Calculated properties

Ti2AlN (P6_3/mmc, No. 194), MAX phase, tensile loading along [2-1-10] under uniaxial-stress conditions | r2SCAN meta-GGA (remark: not checked against measurements; approximate; only a few wavevectors were tested) | true stress at the first instability (by a soft phonon): 31.4 GPa | engineering tensile strain at the first instability: 18.6 %